Computed values

At the transition-state theory on PBEsol level, a single Mo adatom at a B step (with a triangular microfacet) of Pd(111) (remark: the same calculation in r2SCAN+rVV10 missed its lab check on barriers; the adatom is metastable, as it's lower once it enters or rearranges the surface; a lower route may have been missed; the program warned about an electronic state; functionals disagree on its spin; the prefactor is assumed, and may be tenfold off) shows a rate per path of descending the step by exchange (25 °C) of 1.7e+10 s⁻¹, a rate per path of descending the step by exchange (100 °C) of 5.2e+10 s⁻¹ and a rate per path of descending the step by exchange (250 °C) of 1.9e+11 s⁻¹.
According to transition-state theory on PBEsol with r²SCAN+rVV10's prefactor, an isolated Zn adatom at a close-packed step edge of Au(100) (remark: the same calculation in r2SCAN+rVV10 missed its lab check on barriers; the prefactor is assumed, and may be tenfold off) has a rate per path of descending the step by exchange (25 °C) of 4100 s⁻¹, a rate per path of descending the step by exchange (100 °C) of 280000 s⁻¹, a rate per path of descending the step by exchange (250 °C) of 3.4e+07 s⁻¹ and a rate per path of descending the step by exchange (400 °C) of 5e+08 s⁻¹.
At the transition-state theory on PBEsol level, a single Co adatom at a close-packed step of Rh(100) (remark: the same calculation in r2SCAN+rVV10 missed its lab check on barriers; the prefactor is assumed, and may be tenfold off) shows a rate per path of descending the step by exchange (25 °C) of 5.2e-05 s⁻¹, a rate per path of descending the step by exchange (100 °C) of 0.13 s⁻¹, a rate per path of descending the step by exchange (250 °C) of 900 s⁻¹ and a rate per path of descending the step by exchange (400 °C) of 120000 s⁻¹.
According to transition-state theory on PBEsol with r²SCAN+rVV10's prefactor, a single In adatom at an A step (with a square microfacet) of Re(0001) (remark: the same calculation in r2SCAN+rVV10 missed its lab check on barriers; the prefactor is assumed, and may be tenfold off) has a rate per path of descending the step by exchange (25 °C) of 0.029 s⁻¹, a rate per path of descending the step by exchange (100 °C) of 16 s⁻¹, a rate per path of descending the step by exchange (250 °C) of 20000 s⁻¹ and a rate per path of descending the step by exchange (400 °C) of 1.1e+06 s⁻¹.
At the transition-state theory on PBEsol with r²SCAN+rVV10's prefactor level, one adsorbed Al atom at a B-type step (triangular microfacet) of Al(111) with an alternating Al–Mg step edge (remark: the same calculation in r2SCAN+rVV10 missed its lab check on barriers; the added element's arrangement is assumed; the prefactor is assumed, and may be tenfold off; only a scale, as the barrier is under 3 kT) shows a rate per path of descending the step by exchange (25 °C) of 1.6e+12 s⁻¹, a rate per path of descending the step by exchange (100 °C) of 1.7e+12 s⁻¹, a rate per path of descending the step by exchange (250 °C) of 1.8e+12 s⁻¹ and a rate per path of descending the step by exchange (400 °C) of 1.9e+12 s⁻¹.
According to transition-state theory on PBEsol, a single Sb adatom at a B step (with a triangular microfacet) of Hf(0001) (remark: the same calculation in r2SCAN+rVV10 missed its lab check on barriers; the prefactor is assumed, and may be tenfold off) has a rate per path of descending the step by exchange (25 °C) of 5.4e+10 s⁻¹.
At the transition-state theory on r²SCAN+rVV10 level, a single Ta adatom at an A step (with a square microfacet) of Ir(111) (remark: this method missed its lab check on barriers; the prefactor is assumed, and may be tenfold off) shows a rate per path of descending the step by exchange (25 °C) of 90 s⁻¹, a rate per path of descending the step by exchange (100 °C) of 11000 s⁻¹, a rate per path of descending the step by exchange (250 °C) of 2.8e+06 s⁻¹ and a rate per path of descending the step by exchange (400 °C) of 6e+07 s⁻¹.
At the transition-state theory on RPBE with r²SCAN+rVV10's prefactor level, an isolated Cu adatom at the B-type step (triangular microfacet) on Ag(111) (remark: the same calculation in r2SCAN+rVV10 missed its lab check on barriers; the prefactor is assumed, and may be tenfold off) shows a rate per path of descending the step by exchange (25 °C) of 1.7e+10 s⁻¹ and a rate per path of descending the step by exchange (100 °C) of 4.5e+10 s⁻¹.